Computed values

Formula & Space group & System & Method & Remark & Result & experiment \\
\hline
InGa2AlO6 & C2/c & (100) surface, 9.3 Å film & sX-LDA & - & electron affinity (EA) 4.58 eV & - \\
Rh3Cu4 & I4/mmm & (110) surface, 3.8 Å film & LDA & - & average DOS within approximately ±0.2 eV of the Fermi level 1.657 states/eV per atom & - \\
TiPd & #123 & (110) surface, 21.7 Å thick film & SCAN+rVV10 & doubtful: it includes the strain energy of another functional's geometry & surface energy σ 2.25 J/m² & - \\
ZrNb$_2$CN$_2$ & #164 & (10$\bar{1}$0) surface, 10.9 Å thick film & PET-OMat-S (machine-learned potential) & - & surface energy σ 2.10 J/m² & - \\
W$_3$CrB$_4$ & #1 & C-on-B substitution (site 4 of 4), 1 out of 16 & rev-vdW-DF2 & - & average DOS within approximately ±0.4 eV of the Fermi level 0.461 states/eV per atom & - \\
cubic magnesium germanide & - & Hf-on-Mg substitution, 1 out of 16 & PBEsol & doubtful: the moment doesn't fit the electron count, so bands are partly filled on this k-mesh & total spin magnetic moment of the cell 1.167 μ_B; highest spin magnetic moment among all atomic sites 0.192 μ_B & - \\
AuIn & #63 & - & r2SCAN & - & E$_f$ -0.27 eV/atom & AuIn (phase not stated): formation enthalpy = -10.8 kcal/mol (298.15 K) \\
TlCdAsBr$_6$ & #149 & (11$\bar{2}$0) surface, 3.5 Å thick film & HISS+SOC & - & theoretical smallest direct gap 3.033 eV & - \\
LaCoSb$_2$ & #129 & - & PET-OMat-S (machine-learned potential) & - & E$_f$ -0.67 eV/atom & - \\
Ti2Mo2CN3 & P3m1 & Nb substituting for Ti (next to 3 C and 3 N), 1 in 8 & PBEsol & - & average DOS within approximately ±0.4 eV of the Fermi level 0.423 states/eV per atom; near-E$_F$ spin polarization -1.83 %; total spin magnetic moment of the cell 1.304 μ_B; highest spin magnetic moment among all atomic sites 0.168 μ_B & - \\
PtNiSb$_4$ & #10 & - & MACE-MPA-0 (machine-learned potential) & without LO-TO splitting & highest Γ-point phonon frequency 233 cm⁻¹ & - \\
W$_2$B$_3$ & #44 & - & r2SCAN & - & mean atomic volume 9.7 Å^3/atom & - \\
IrSiTe & #14 & (010) surface, 6.3 Å thick film & HSE06 & - & E$_{vac}$ − E$_{VBM}$ 5.08 eV & - \\
Hf3Zr2S4Se6 & Cm & - & r2SCAN+D3(BJ) & - & mean atomic volume 24.3 Å^3/atom & - \\
CdPtRh$_2$O$_6$ & #65 & - & r2SCAN & - & a-axis lattice constant 7.156 Å; lattice constant b 10.28 Å; lattice constant c 3.105 Å & - \\
Fe3C-type Pt$_3$Si & - & Al-on-Si substitution, 1 out of 8 & r2SCAN+rVV10+SOC & doubtful: it includes the strain energy of another functional's geometry & energy of substitution -0.61 eV & - \\